Formula  Symmetry  System  Method  Remark  Result
SiO2  #1  Sb_Si defect (site 1 of 4), 1 out of 16  DFT-PBEsol  -  net spin magnetisation per cell 1 μB; maximum local spin moment 0.195 μB
Fr2LaAgBr6  #225  La_i^× defect, 40-atom simulation cell  DFT (LDA)  doubtful: the moment doesn't fit the electron count, so bands are partly filled on this k-mesh  net spin magnetisation per cell 1.992 μB; maximum local spin moment 0.531 μB
SrMnBi2  #5  V_Mn^× defect (site 2 of 2), 32-atom simulation cell  DFT (r2SCAN)  doubtful: the moment doesn't fit the electron count, so bands are partly filled on this k-mesh  net spin magnetisation per cell 3.522 μB; maximum local spin moment 4.072 μB
K4HClBr2  #10  S_Cl defect, 1 out of 4  rMS-RPBEl  -  net spin magnetisation per cell 1 μB
K2PbZrSe4  #10  Cl_Se defect (6-fold site), 1 out of 16  DFT-PBEsol  -  net spin magnetisation per cell 1 μB; maximum local spin moment 0.219 μB
Ba3SrTa2O9  #164  Ir_Ta defect, 1 out of 4  DFT (r2SCAN)  -  net spin magnetisation per cell 2 μB
Li2VF6  #136  Pb_Li defect, 1 out of 8  DFT-PBEsol  -  net spin magnetisation per cell 5 μB; maximum local spin moment 1.097 μB
KIBr2  #166  V_Br^× defect, 28-atom simulation cell  DFT (r2SCAN)  -  net spin magnetisation per cell 1 μB; maximum local spin moment 0.474 μB
Ni4ZnO8  R-3m  neutral Zn-on-Ni antisite (site 2 of 2), 26-atom cell  hybrid DFT (HSE06)  not the ground state  net spin magnetisation per cell 3.877 μB; maximum local spin moment 1.710 μB
Cd2Zn2Se3Te  #5  Bi_Te defect, 1 out of 4  DFT (LDA)  doubtful  net spin magnetisation per cell 0.211 μB; maximum local spin moment 0.105 μB
tetragonal perovskite PbTiO3  -  Ru_Pb defect, 1 out of 8  DFT (r2SCAN)  -  net spin magnetisation per cell 2 μB
HfPt4Ni3  #12  -  DFT-PBEsol  doubtful  net spin magnetisation per cell 4.937 μB
AlPS2Se2  #16  V_Al^× defect (next to 4 S), 24-atom simulation cell  r2SCAN+D3(BJ)-ATM  -  net spin magnetisation per cell 1 μB; maximum local spin moment 0.281 μB
NpN  Fm-3m  neutral Np vacancy, 32-atom cell  OFR2  doubtful  net spin magnetisation per cell 42.34 μB
cubic perovskite SrSiO3  -  Mo_Si defect, 1 out of 8  mBEEF  -  net spin magnetisation per cell 2 μB
ordered AgTe0.5S1.5  #9  Mn_Ag defect (site 1 of 2), 1 out of 12  vdW-DF-cx  -  net spin magnetisation per cell 4 μB; maximum local spin moment 4.293 μB
WMo2VTe8  Pmm2  P substituting for Te (site 3 of 4), 1 in 16  hybrid DFT (HSE06)  -  net spin magnetisation per cell 1 μB; maximum local spin moment 1.392 μB
AuAgF6  #149  Cu_i^× defect, 24-atom simulation cell  DFT (r2SCAN)  -  net spin magnetisation per cell 1 μB; maximum local spin moment 0.660 μB
La2GeMoO8  #82  V_La^× defect (site 2 of 2), 24-atom simulation cell  DFT (r2SCAN)  -  net spin magnetisation per cell 3 μB; maximum local spin moment 0.612 μB
Li2InGaSe4  I-4  Pb substituting for Ga, 1 in 5  DFT (LDA)  doubtful: the moment doesn't fit the electron count, so bands are partly filled on this k-mesh  net spin magnetisation per cell 0.896 μB; maximum local spin moment 0.101 μB
Heusler Co2MnGa  -  Cd_Mn defect, 1 out of 8  DFT-PBEsol  doubtful  net spin magnetisation per cell 28.19 μB
hexagonal Gd2O3  -  Cl_O defect (4-fold site), 1 out of 18  DFT-PBEsol  -  net spin magnetisation per cell 83 μB; maximum local spin moment 6.817 μB
Ga6PAs5  #157  V_As^× defect (site 1 of 2), 36-atom simulation cell  TASK  doubtful  net spin magnetisation per cell 0.250 μB; maximum local spin moment 0.054 μB
Sr2SnO4  #138  Fe_Sn defect, 1 out of 4  r2SCAN+rVV10  -  net spin magnetisation per cell 4 μB; maximum local spin moment 3.297 μB
MnCN2  R-3m  S substituting for N, 1 in 16  AK13  -  net spin magnetisation per cell 1 μB; maximum local spin moment 4.571 μB
cubic CdS  #216  Fe_Cd defect, 1 out of 16  N12  -  net spin magnetisation per cell 3.999 μB; maximum local spin moment 3.162 μB
palmierite-type Ba3Nb2O8  -  Na_Nb defect, 1 out of 4  r2SCAN+rVV10  -  net spin magnetisation per cell 4 μB; maximum local spin moment 0.976 μB
BN  #187  Au_B defect (site 1 of 2), Au doping level: 12.5%  r2SCAN+rVV10  doubtful  net spin magnetisation per cell 0.389 μB; maximum local spin moment 0.080 μB
HfO2  Pbcn  N substituting for O, 1 in 16  DFT (r2SCAN)  -  net spin magnetisation per cell 1 μB; maximum local spin moment 0.693 μB
CaLa2O4  #227  V_La^× defect, 28-atom simulation cell  TASK  -  net spin magnetisation per cell 3.001 μB; maximum local spin moment 0.530 μB
ordered Hg0.375Zn0.625S  #6  V_Hg^× defect (site 3 of 3), 32-atom simulation cell  DFT-PBEsol  doubtful  net spin magnetisation per cell 0.307 μB; maximum local spin moment 0.053 μB
kesterite Cu2ZnGeS4  I-4  Pd substituting for Cu (site 1 of 2), 1 in 8  DFT (r2SCAN)  doubtful  net spin magnetisation per cell 0.406 μB; maximum local spin moment 0.193 μB